MnN (R3m), (0001) surface; the study of adsorption in HSE06+D4 (starting from r2SCAN's structures); ΔE_H* (HSE06+D4): -1.57 eV
Na3SbSe3 (P213); DD-r2SCANH with spin-orbit coupling; theoretical band gap: 3.12 eV